DFT results

| Formula | Theory | Remark | Result |
|---|---|---|---|
| melt-quenched amorphous PTeSe8 | r²SCAN with HSE06's shift | a learned potential made the glass; this method failed a lab check: Tauc gap, between like materials | calculated band gap energy by the Tauc method 1.30 eV |
| melt-quenched amorphous germanium-phosphorus-tellurium-selenium (16 at.% Ge, 15 at.% P, 34 at.% Te and 35 at.% Se) | r²SCAN with HSE06's shift | a learned potential made the glass; this method failed a lab check: Tauc gap, between like materials | calculated band gap energy by the Tauc method 0.931 eV |
| amorphous Zr56Bi32Ti12 oxide | r²SCAN with HSE06's shift | a learned potential made the glass | calculated band gap energy by the Tauc method 3.69 eV; n (λ = 633 nm) 2.319 |
| amorphous Si oxynitride with 37% N | r²SCAN with HSE06's shift | a learned potential made the glass | calculated band gap energy by the Tauc method 5.35 eV; n (λ = 633 nm) 1.709 |
| melt-quenched amorphous arsenic-antimony-tellurium-selenium (28 at.% As, 8 at.% Sb, 40 at.% Te and 24 at.% Se) | r²SCAN with HSE06's shift | a learned potential made the glass; this method failed a lab check: Tauc gap, between like materials | calculated band gap energy by the Tauc method 0.912 eV |
| melt-quenched amorphous germanium-tellurium-sulfur (33 at.% Ge, 29 at.% Te and 38 at.% S) | r²SCAN with HSE06's shift | a learned potential made the glass; this method failed a lab check: Tauc gap, between like materials | calculated band gap energy by the Tauc method 0.904 eV |
| melt-quenched amorphous silicon dioxide | r²SCAN with HSE06's shift | a learned potential made the glass | calculated band gap energy by the Tauc method 8.11 eV; n (λ = 633 nm) 1.456 |
| amorphous Zr50La29Hf21 oxynitride with 44% N | r²SCAN with HSE06's shift | a learned potential made the glass | calculated band gap energy by the Tauc method 3.03 eV; n (λ = 633 nm) 2.465 |
| melt-quenched amorphous Al-doped HfO2 (21 cation % Al) | r²SCAN with HSE06's shift | a learned potential made the glass | calculated band gap energy by the Tauc method 5.57 eV; n (λ = 633 nm) 2.021 |
| melt-quenched amorphous Al-doped Ta2O5 (17 cation % Al) | r²SCAN with HSE06's shift | a learned potential made the glass | calculated band gap energy by the Tauc method 4.77 eV; n (λ = 633 nm) 2.029 |
| melt-quenched amorphous phosphorus-selenium-sulfur (15 at.% P, 55 at.% Se and 30 at.% S) | r²SCAN with HSE06's shift | a learned potential made the glass; this method failed a lab check: Tauc gap, between like materials | calculated band gap energy by the Tauc method 1.82 eV |
| melt-quenched amorphous germanium-antimony-selenium-sulfur (10 at.% Ge, 25 at.% Sb, 55 at.% Se and 10 at.% S) | r²SCAN with HSE06's shift | a learned potential made the glass; this method failed a lab check: Tauc gap, between like materials | calculated band gap energy by the Tauc method 1.51 eV |